Formula	Symmetry	Theory	Direct absorption edge (α = 1 μm⁻¹) [eV]	Calculated absorption threshold measured from the band-gap energy [eV]	Direct absorption edge (α = 10 μm⁻¹) [eV]	Direct optical absorption coefficient α at λ = 589 nm [per μm]	Maximum theoretical PV efficiency for a 0.5-micrometer-thick absorber (direct absorption only) [%]
NH₄NaLi₂(SO₄)₂	C2	r2SCAN shifted to the HSE06 gap	8.52	1.35	9.45	0.00	0.0
C17H19NO2	P21	r2SCAN+rVV10 shifted to the HSE06 gap	3.80	0.02	3.86	0.00	0.3
CsNa₂SbCl₆	R3	r2SCAN+rVV10 shifted to the HSE06 gap	4.57	0.09	4.57	0.00	0.0
Mg₃VO₄	P2/c	r2SCAN+U shifted to the HSE06 gap	4.76	1.38	5.13	0.00	0.1